DFT results

We ran PBE+rVV10L on Sc2InN3 (P-3m1, no. 164) ((0001) plane strained biaxially by +1.6%) and found that its total energy per atom referenced to zero strain is 7.819 meV atom⁻¹ and its half-trace of the in-plane stress tensor (compression negative) is 6.620 GPa.